compound	symmetry	case	method	lowest optical phonon at the zone centre (negative if imaginary) [cm⁻¹]
RbMg4Sb3	P4/mmm	P = 4 GPa	vdW-DF2	58.69